{"formula": "(1 0 0) Rb2N3I surface", "sg": "P4/mbm", "case": "15.5 Å film", "xc": "HSE06", "surface energy per unit area [J m-2]": 0.14}